Calculated properties

[rev-vdW-DF2] reaction Ru(tmm)(CO)3* → Ru(tmm)(CO)2* + CO* on Ru(10-15) precovered with 8.9 NH per nm², 1.69 nm² cell, tmm: trimethylenemethane (remark: this method missed its lab check on clean surfaces' barriers; the clean surface's value is doubtful): energy of the transition state less that on the clean surface, both relative to the gas = 2.79 eV
[r2SCAN+rVV10//rev-vdW-DF2] SiH(CH3)3* → Si(CH3)3* + H* on Mo(110) precovered with 10.7 Si/nm², A = 1.12 nm² (remark: the same calculation in rev-vdW-DF2 missed its lab check on clean surfaces' barriers; the clean surface's value is doubtful): energy of the transition state less that on the clean surface, both relative to the gas = 0.02 eV
[RPBE//rev-vdW-DF2] CH3CH2OH* dissociation into CH3CHOH* + H* on the Rh(111) surface at an acac coverage of 1.9 nm⁻², 1.57 nm² cell, acac: acetylacetonate (remark: the clean surface's cell may differ in width): energy of the transition state less that on the clean surface, both relative to the gas = 0.41 eV
[RPBE//rev-vdW-DF2] reaction Ir(MeCp)(chd)* + O* → Ir(cyclo[C(CH2)CHCHCHCH])(chd)* + OH* on Ir(211) precovered with 7.7 O per nm², 1.82 nm² cell, chd: 1,3-cyclohexadiene (remark: the barrier may be too low, as DFT didn't follow the whole path; it binds differently on the clean surface; the clean surface's cell may differ in width): energy of the transition state less that on the clean surface, both relative to the gas = 2.86 eV